## Hf$_{4}$O$_{2}$N$_{3}$ (No. 8)
DFT (LDA) results
remark: doubtful: it includes the strain energy of another functional's geometry
energy of mixing from Hf4O5 and Hf4N5 in the I4/m structure: -142.0 meV/atom